Calculated properties

* FeCd2 (#63), on the lattice of FeZn2: rMS-RPBEl calculated band gap 0.00 eV
* NaLiCuPS4 (#82): MS2 calculated band gap 2.43 eV
* orthorhombic LaTaO4: HSE06 calculated band gap 4.94 eV
* BaSn2O3 (#15), +2.25% shear strain between [001] and [010]: HSE06 calculated band gap 1.69 eV
* Ba2AgAuO4 (#12), +3.38% shear strain between [100] and [001]: AM05 calculated band gap 0.74 eV
* B1 SrS: DD-r²SCANH calculated band gap 4.16 eV; vs observed: band gap = 4.3 eV (rock salt, indirect)
* NaIn2GaCl4 (#10): evGW0@PBEsol calculated band gap 2.34 eV
* β-Si3N4, at 6 GPa: AK13 calculated band gap 5.60 eV; vs observed: Si3N4 (amorphous) at ambient pressure: band gap = 5.0 eV (approximate value)
* BaAgN2 (#123), on the lattice of BaAgO2: HSE06 calculated band gap 0.00 eV
* Al2PSb (R3m), at 2 GPa: SOGGA11-X calculated band gap 2.70 eV
* Ca4N2BrI (#166): LDA calculated band gap 2.17 eV
* HfVN2 (#174): HSE06 calculated band gap 0.00 eV
* TiW2Al2 (#127): HSE06 calculated band gap 0.00 eV
* Ag2CdSiTe4 (#121): HSE06 calculated band gap 1.10 eV
* Cd3ZnTe4 (Amm2): M08-HX calculated band gap 4.03 eV
* Ga2BP3 (Cmc21), -1.5% uniaxial strain along [010]: r2SCAN calculated band gap 1.28 eV
* In3GaTe2SeS (#8): HSE06+D3(BJ) calculated band gap 1.13 eV
* CdZn3Hg2S5Se (#8): PBEsol calculated band gap 0.40 eV
* Na2PbI4 (#65), -2.4% biaxial strain in the (001) plane: DD-RSH-CAM calculated band gap 4.16 eV
* BaMg2P2 (#70): PBEsol calculated band gap 0.85 eV
* Pd4AuSn (#12), -1.5% uniaxial strain along [001]: HSEsol calculated band gap 0.00 eV
* Ca2H2BrI (#99): HSE06 calculated band gap 4.62 eV
* BaMnWO6 (P312), -2% uniaxial strain along [11-20]: GW (G0W0@r²SCAN) calculated band gap 3.69 eV
* La2PdZnAs2O2 (#115), +0.8% biaxial strain in the (110) plane: HSE06 calculated band gap 0.00 eV
* GeSi2 (I-4m2), -1.2% uniaxial strain along [001]: HSE06 calculated band gap 0.93 eV
* AuO2F6 (#2), at 1 GPa: B3LYP calculated band gap 2.41 eV
* D022 TaPd3 (#139): BEEF-vdW calculated band gap 0.00 eV
* C2HgN2Se2 (#14): MN12-SX calculated band gap 3.32 eV
* Zn3BN3 (P4/mmm): LDA calculated band gap 0.00 eV
* Ta3Si (#221): HSE06 calculated band gap 0.00 eV; vs observed: Ta3Si (A15, Pm-3n): band gap = 0 eV (a metal, no gap)
* HfSiO4 (I41/amd), +0.5% uniaxial strain along [001]: HSE06 calculated band gap 7.23 eV; vs observed: unstrained HfSiO4 (amorphous): band gap = 6.0 eV
* AgHg2BSe4 (#82), +1.6% biaxial strain in the (001) plane: LC-ωPBE calculated band gap 4.95 eV